- TiHfMoNbO8 [P2, no. 3]: DFT (LDA) (remark: doubtful: it includes the strain energy of another functional's geometry) energy of formation -3.0 eV per atom
- In2Te2S3 [C2/m, no. 12]: r2SCAN+D3(BJ) energy of formation -0.4 eV per atom
- Nb2CSe2 [R-3m, no. 166]: r2SCAN+D3(BJ) energy of formation -0.9 eV per atom
- C54 TiGe2 [Fddd, no. 70]: vdW-DF2 (remark: doubtful: it includes the strain energy of another functional's geometry) energy of formation 0.0 eV per atom
- In5AgY [P4/mmm, no. 123]: DFT-r2SCAN energy of formation -0.3 eV per atom
- ZrTi2Te6 [P-31m]: DFT-HSE06 (remark: doubtful: it includes the strain energy of another functional's geometry) energy of formation -0.9 eV per atom
- RhLiKF6 [P312, no. 149]: DFT-r2SCAN energy of formation -2.4 eV per atom
- Rh5Mo4W [P4/mmm, no. 123]: PET-OMAD-S (machine-learned potential) energy of formation -0.2 eV per atom